DFT results

[rev-vdW-DF2//r2SCAN+rVV10] otherwise H-covered Ge(001)-2×1, reaction Si3H8(g) → Si2H5* + SiH3* (dissociative adsorption; Si2H5 goes to the Ge atom and SiH3 to the Sn atom) at neighbouring atoms of two dimers in one row (bare Ge and bare Sn), 2.56 nm² cell (remark: not checked against measurements): adsorption energy before reaction (negative if bound) = -0.56 eV, reaction energy ΔE, separated reactants → product = -1.58 eV
[r2SCAN+rVV10] bare Rh(111), reaction MoOCl4 → MoOCl3* + Cl* (dissociative adsorption), 0.99 nm² cell (remark: not checked against measurements; r2SCAN+rVV10's magnetism here may be an artefact): adsorption energy before reaction (negative if bound) = -4.07 eV, reaction energy ΔE, separated reactants → product = -4.51 eV, energy change from the separated reactants to the product, at the best site located = -4.71 eV
[rev-vdW-DF2//r2SCAN+rVV10] Si0.5Ge0.5(100) 2×1 with a single F bonded to each dimer atom, etch step (*Si)SiF3 + F2(g) → *SiF + SiF4(g) (F2 breaking the last Si-Si back bond; once the site has reacted with 2 F2), starting bonds around one Si of the site, in Å: r(Si–F) = 1.56, 1.59 and 1.60, r(Si–Si) = 2.34, lateral cell area 1.22 nm² (remark: not checked against measurements; one random arrangement of the alloy): adsorption energy before reaction (negative if bound) = -0.14 eV
[RPBE//r2SCAN+rVV10] Ge(100)-(2×1), with one H on each dimer atom, reaction Ge-H* + AlMe3 → Ge-Me* + AlHMe2 (ligand's swap with surface hydrogen), 1.28 nm² cell (remark: not checked against measurements): adsorption energy before reaction (negative if bound) = 0.29 eV, reaction energy after desorption of the gaseous product, relative to the separated reactants = 0.23 eV, reaction energy from separated reactants to adsorbed products, before desorption = 0.54 eV, desorption energy of the volatile product = -0.31 eV
[rev-vdW-DF2//r2SCAN+rVV10] bare WO3(001) slab of the monoclinic polymorph, reaction AlMe3 → AlMe2* + Me* (dissociative adsorption), cell cross-section 1.08 nm² parallel to the surface (remark: not checked against measurements; charge probably enters the slab's conduction band, so it's sensitive to the k-mesh and method): adsorption energy before reaction (negative if bound) = -1.04 eV, energy change from the separated reactants to the product, at the best site located = -1.98 eV
[HSE06-D3(BJ)//r2SCAN+rVV10] H-passivated InN(000-1), reaction Ga(C2H5)3(g) + H* → Ga(C2H5)2* + C2H6(g) (exchange with a surface group; the molecule's C atom bonds to the surface group's H atom, and the rest of the molecule stays on the surface) at a surface N atom, H-covered to 0.75 monolayer, 1.30 nm² periodic surface cell (remark: not checked against measurements): adsorption energy before reaction (negative if bound) = -2.18 eV, reaction energy after desorption of the gaseous product, relative to the separated reactants = -1.02 eV, reaction energy from separated reactants to adsorbed products, before desorption = -1.38 eV, desorption energy of the volatile product = 0.36 eV
[RPBE//r2SCAN+rVV10] Si(100)-(2×1):H, one H per surface dimer atom, reaction Si-H* + SbCl3 → Si-SbCl2* + HCl (ligand exchange on a hydrogen-ended surface), cell cross-section 1.18 nm² parallel to the surface (remark: not checked against measurements): adsorption energy before reaction (negative if bound) = 0.30 eV, reaction energy after desorption of the gaseous product, relative to the separated reactants = 0.74 eV, reaction energy from separated reactants to adsorbed products, before desorption = 0.87 eV, desorption energy of the volatile product = -0.13 eV
[r2SCAN+rVV10] ZrF4 (β polymorph), (100) surface, ligand transfer F* + HCOOH → HCOO* + HF, which hands HCOO to a top Zr atom (originally bonded to 6 F), simulation cell with a 1.54 nm² cross-section parallel to the surface (remark: not checked against measurements): adsorption energy before reaction (negative if bound) = -1.58 eV, reaction energy from the separated reactants to the adsorbed products, before desorption = -0.34 eV, E_rxn for the most stable form of the surface found, isolated reactants to isolated products = -0.51 eV
[rev-vdW-DF2//r2SCAN+rVV10] amorphous SiO2 with 4.1 OH per nm², reaction (O)2Si(SiCl3)Cl* + H2O → (O)2Si(SiCl3)(OH)* + HCl (co-reactant's ligand exchange; following O-H* + Si2Cl6 → O-Si(SiCl3)Cl2* + HCl and then O-H* + O-Si(SiCl3)Cl2* → (O)2Si(SiCl3)Cl* + HCl; the grafted Si is bonded to two O of the surface; SiCl3 = trichlorosilyl), 1.45 nm² cell (remark: not checked against measurements; one patch of a glass that a learned potential made): reactant adsorption energy (negative if bound) = -0.51 eV, ΔE from infinitely separated reactants to infinitely separated products = -0.07 eV, reaction energy from isolated reactants to adsorbed products (before desorption) = -0.50 eV, energy of desorption of the volatile reaction product = 0.42 eV
[HSE06-D3(BJ)//r2SCAN+rVV10] bare monoclinic-phase HfO2(-111), reaction N2H4 → NHNH2* + H* (dissociative adsorption), calculated in a cell of 1.31 square nanometers (remark: not checked against measurements): reactant adsorption energy (negative if bound) = -1.98 eV, product energy relative to the isolated reactants = -1.22 eV, energy of reaction from the separated reactants to the product, minimized over the sites tried = -1.81 eV
[r2SCAN+rVV10] GaAs(110) (clean surface), etch step *GaF2 + HF(g) → *GaF2-F + H (on 1 As), where F is shared with Ga (HF splitting its H-F bond; once the site has reacted with 2 HF), computational cell spanning 1.35 nm² in the surface plane (remark: not checked against measurements): reactant adsorption energy (negative if bound) = -0.72 eV, ΔE (separated reactants → product) = -0.75 eV
[r2SCAN+rVV10] bare rutile GeO2(110) slab, etch step SOCl2(g) → Cl (on 1 Ge) + SOCl (on 1 Ge and 1 O) (SOCl2 breaking its S-Cl bond), computational cell spanning 1.07 nm² in the surface plane (remark: not checked against measurements; sensitive to the slab's thickness): reactant adsorption energy (negative if bound) = -1.10 eV, ΔE (separated reactants → product) = -1.74 eV
[HSE06-D3(BJ)//r2SCAN+rVV10] hydroxylated anatase TiO2(001), with 4.7 terminal OH per nm², reaction O-H* + ZrCp(NMe2)3 → O-Zr(C5H5)(NMe2)2* + HNMe2 (first ligand exchange), 1.28 nm² cell (remark: not checked against measurements; a more strongly bound state lies off this path; an electron probably moves on adsorption; charge probably enters the slab's conduction band, so it's sensitive to the k-mesh and method; its electronic state is in doubt; the surface has already gained unpaired spins): adsorption energy before reaction (negative if bound) = -0.49 eV
[rev-vdW-DF2//r2SCAN+rVV10] hydroxylated (0001) surface of α-Al2O3 with a bridging OH density of 15.3 nm⁻², reaction O-H* + CoCp(CO)2 → O-Co(CO)2* + CpH (first ligand exchange), cell cross-section 1.37 nm² parallel to the surface (remark: not checked against measurements): adsorption energy before reaction (negative if bound) = -0.70 eV, reaction energy from separated reactants to adsorbed products, before desorption = 1.70 eV
[r2SCAN+rVV10] HfF4 (100), ligand transfer F* + AlCl2(CH3) → Cl* + AlFCl(CH3), which hands Cl to a top Hf atom (originally bonded to 6 F), simulation cell with a 1.52 nm² cross-section parallel to the surface (remark: not checked against measurements): adsorption energy before reaction (negative if bound) = -1.90 eV, ΔEr from isolated reactants to desorbed products = 0.00 eV, reaction energy from the separated reactants to the adsorbed products, before desorption = -2.05 eV, energy to desorb the gaseous product = 2.05 eV
[HSE06-D3(BJ)//r2SCAN+rVV10] hydroxylated rutile SnO2(110) with 4.7 on-top OH and 4.7 bridging OH per square nanometre, reaction O-H* + Sn(OMe)4 → O-Sn(OMe)3* + MeOH (first ligand exchange), cell cross-section 1.29 nm² parallel to the surface (remark: not checked against measurements; other bonds change too; sensitive to the slab's thickness): adsorption energy before reaction (negative if bound) = -1.96 eV, reaction energy after desorption of the gaseous product, relative to the separated reactants = -0.86 eV, reaction energy from separated reactants to adsorbed products, before desorption = -1.46 eV, desorption energy of the volatile product = 0.60 eV